DFT results

Q: What does r2SCAN molecular dynamics give for the recoil ejection of HF from the surface of rearranged form of amorphous SiO2 with free OH, then modified (added HF: 5.5 per nm²) (kick along the outward normal to the group HF as a whole, which has no covalent bonds to the surface and whose F lies 2.78 Å below the highest atom, 1.45 nm² cell at 0 K, one trajectory after a recoil of 1.144 eV) (remark: may be off, as the trajectory didn't conserve energy well; a learned potential made the glass)?
A: The outward normal displacement Δz of HF at 134.8 fs is 3.51 angstrom, the outward normal displacement Δz of HF at 163.3 fs is 4.00 angstrom and the outward normal displacement Δz of HF at 197.8 fs is 4.51 angstrom.